DFT results

GGA-PBEsol predicts that LuSi2NbO8 [I-4m2] has a lattice constant a of 6.592 Å and a lattice constant c of 5.926 Å.